Simulation summary

HSE06@PBE run on m-ZrO₂, (0 0 1) face, 10.6 Å film finished: electron affinity = 2.54 eV [measured: ZrO2 (phase not stated): electron affinity = 2.07 eV]
PBE+D3(BJ) run on Bi₂SSeTe (R3m, #160), 2D sheet, 2 layers (remark: doubtful) finished: electron affinity = 5.28 eV
DFT (PBEsol) run on chalcopyrite CuInSe2 (I-42d), (110) surface, 6.1 Å film finished: electron affinity = 4.53 eV [measured: CuInSe2 (chalcopyrite, I-42d): electron affinity = 4.58 eV (300 K)]
PBE+D3(BJ) run on Bi₂SSe₂ (R3̄m, #166), 2D sheet, 2 layers finished: electron affinity = 5.06 eV